Within r2SCAN, tetragonal BaPdF4 in I4/mcm, #140 (temperature: 300) is found to have a share of the heat-carrying phonons' scattering that is by four-phonon collisions at 300 K by the Boltzmann equation in r2SCAN of 20 % and a free path beyond which half of the heat is carried at 300 K by the Boltzmann equation in r2SCAN of 28.4 nm.
Within r2SCAN, CaZrO3 in R3c (temperature: 300) is found to have a share of the heat-carrying phonons' scattering that is by four-phonon collisions at 300 K by the Boltzmann equation in r2SCAN of 5 % and a free path beyond which half of the heat is carried at 300 K by the Boltzmann equation in r2SCAN of 44.9 nm.
LiBaF3 in Pm-3m (temperature: 300) was studied in r2SCAN, where its share of the heat-carrying phonons' scattering that is by four-phonon collisions at 300 K by the Boltzmann equation in r2SCAN equals 11 % and its free path beyond which half of the heat is carried at 300 K by the Boltzmann equation in r2SCAN equals 5.3 nm.
orthorhombic osmium diselenide in Pnnm, #58 (temperature: 300) was studied in r2SCAN, where its share of the heat-carrying phonons' scattering that is by four-phonon collisions at 300 K by the Boltzmann equation in r2SCAN equals 2 % and its free path beyond which half of the heat is carried at 300 K by the Boltzmann equation in r2SCAN equals 80.8 nm.
trigonal Th2N2S in P-3m1, #164 (temperature: 300) was studied in r2SCAN, where its share of the heat-carrying phonons' scattering that is by four-phonon collisions at 300 K by the Boltzmann equation in r2SCAN equals 4 % and its free path beyond which half of the heat is carried at 300 K by the Boltzmann equation in r2SCAN equals 74.7 nm.
Within r2SCAN, trigonal LaThN2Br in P3m1, #156 (temperature: 300) is found to have a share of the heat-carrying phonons' scattering that is by four-phonon collisions at 300 K by the Boltzmann equation in r2SCAN of 12 % and a free path beyond which half of the heat is carried at 300 K by the Boltzmann equation in r2SCAN of 41.9 nm.
RbP in P212121 (temperature: 300) was studied in r2SCAN+rVV10, where its share of the heat-carrying phonons' scattering that is by four-phonon collisions at 300 K by the Boltzmann equation in r2SCAN equals 9 % and its free path beyond which half of the heat is carried at 300 K by the Boltzmann equation in r2SCAN equals 6.3 nm.
orthorhombic Cs3CuGe4 in Pmmn, #59 (temperature: 300) was studied in r2SCAN, where its share of the heat-carrying phonons' scattering that is by four-phonon collisions at 300 K by the Boltzmann equation in r2SCAN equals 18 % and its free path beyond which half of the heat is carried at 300 K by the Boltzmann equation in r2SCAN equals 5.6 nm.